Q: What does PBEsol+SOC give for La2RhIrB2N2 (P-4m2)?
A: The plasma energy ħω_p along a is 3.5 eV and the Drude plasma energy ħω_p in the c direction is 3.3 eV.

Task: estimate the r2SCAN+rVV10 result for CaBi2F12 (#2).
Answer: maximum phonon frequency 617 cm-1, frequency of the uppermost LO branch as q → 0 617 cm-1, phonon band center 264 cm-1, ΘD from the first moment of the phonon DOS 506 K, maximum phonon gap 122 cm-1 and zero-point vibrational energy 49.1 meV/atom

Task: estimate the r2SCAN+rVV10 and r2SCAN result for InAl2Sb3 (#9).
Answer: strongest IR peak position 311 cm-1, band strength A of the most intense IR absorption 309 km/mol, total IR intensity 1155 km/mol and highest infrared-active longitudinal optical mode frequency 325 cm-1

Q: What does DFT-r2SCAN give for Hg2ZnS3 (#156) (remark: signs depend on the cell's orientation)?
A: The piezoelectric strain constant d15 is -10.9 pC/N, the piezoelectric strain constant d22 is -7.6 pC/N, the piezoelectric strain constant d31 is -5.1 pC/N and the piezoelectric strain constant d33 is 8.7 pC/N.

Task: estimate the DFT-r2SCAN result for ilmenite cadmium titanium oxide (#148) (at 600 K).
Answer: phonon thermal conductivity along the a axis 3.4 W/m-K, lattice thermal conductivity along the b axis 3.4 W/m-K and lattice thermal conductivity along the c axis 2.8 W/m-K

Task: estimate the r2SCAN+U and HSE06 result for gadolinium chromate(V) (#98).
Answer: ion-clamped dielectric constant 4.13, ionic dielectric constant 9.61, refractive index (RI) 2.03, birefringence 0.216, reflectance in the transparent region below the gap 0.116 and αe 9.94 Å³ per formula unit

Task: estimate the r2SCAN+rVV10 and r2SCAN result for Ag2AsPSe4 (#1) (remark: signs depend on the cell's orientation).
Answer: piezoelectric constant e31 -0.04 C/m2, piezoelectric constant e32 -0.04 C/m2, piezoelectric constant e33 -0.14 C/m2, piezoelectric constant e34 -0.08 C/m2, piezoelectric constant e35 -0.07 C/m2 and piezoelectric constant e36 0.01 C/m2

Task: estimate the r2SCAN+rVV10 result for In7AlAs8 (#216) (at 600 K).
Answer: cubic anharmonicity of the forces at classical thermal amplitudes as a percentage of the harmonic term 26 and percent 4-phonon contribution to τ⁻¹ of heat-carrying phonons 27

Task: estimate the HSE06+SOC result for holes in Te2O5 (P21).
Answer: peak τ-scaled power factor σS²/τ at 300 K 11 ×10¹⁰ W/(m K² s), peak τ-scaled power factor σS²/τ at 600 K 18 ×10¹⁰ W/(m K² s) and peak τ-scaled power factor σS²/τ at 900 K 22 ×10¹⁰ W/(m K² s)

Task: estimate the r2SCAN+SOC result for CuNbO3 (#12) (remark: The undoped crystal's own electrons and holes change the coefficient by 10 μV/K or more up to 10¹⁹ per cm³ at 900 K, and the second set's often at heavier doping and lower temperature too. Those values, of which some even have their sign reversed, hang on the gap, and on giving electrons and holes the same relaxation time. r2SCAN usually makes a gap too narrow. HSE06 gives these bands a gap of 2.19 eV; The holes are so heavy that they may hop rather than move in bands, which the calculation assumes).
Answer: intrinsic Seebeck coefficient at 600 K with DOS scattering -862 μV/K and intrinsic Seebeck coefficient at 900 K with DOS scattering -562 μV/K

Task: estimate the DFT-r2SCAN result for Al2Sn(BO3)2F2 (#141).
Answer: shortest B–O bond length 1.37 Å, shortest Al–F bond length 1.82 Å and shortest Sn–O bond length 2.26 Å

Task: estimate the r2SCAN+rVV10 result for AgSc5Se8 (#216).
Answer: vibrational Helmholtz free energy at 50 K 29 meV/atom, vibrational Helmholtz free energy at 100 K 24 meV/atom, vibrational Helmholtz free energy at 200 K 3 meV/atom, vibrational Helmholtz free energy at 298 K -29 meV/atom, vibrational Helmholtz free energy at 600 K -170 meV/atom and vibrational Helmholtz free energy at 1000 K -416 meV/atom

Task: estimate the DFT-HSE06 result for InNb2F11 (#72).
Answer: ion-clamped dielectric constant 2.40, refractive index (RI) 1.55, birefringence 0.049, reflectance in the transparent region below the gap 0.046 and αe 19.3 Å³ per formula unit

Q: What does DFT-r2SCAN give for YZnGe (#194)?
A: The temperature coefficient of resistivity at 300 K is 0.36 % per K, the specific electrical resistance at 77 K is 5.1 μΩ·cm, the ρ_wire (8 nm, 300 K, best of three axes) is 55 μΩ·cm, the current-weighted electron mean free path at 300 K is 13 nm, the Drude relaxation time at 300 K is 22 fs and the Wiedemann–Franz electronic thermal conductivity at 300 K is 24 W/m-K.

Task: estimate the DFT-r2SCAN result for SrBON (#14).
Answer: 1D u_rms(Sr) at 0 K 0.040 Å, 1D u_rms(B) at 0 K 0.052 Å, 1D u_rms(O) at 0 K 0.059 Å and 1D u_rms(N) at 0 K 0.056 Å

Task: estimate the r2SCAN+rVV10 and r2SCAN result for AuAl5Te8 (P-42m).
Answer: largest longitudinal component of the piezoelectric stress tensor in any direction 0.11 C/m2, maximum longitudinal piezoelectric strain constant 2.1 pC/N, highest shear-mode piezoelectric charge coefficient 4.3 pC/N, hydrostatic charge coefficient dh (absolute value) 0.0 pC/N, effective g33 along the optimum direction 22.3 mV m/N and largest electromechanical coupling k_t² 0.2 %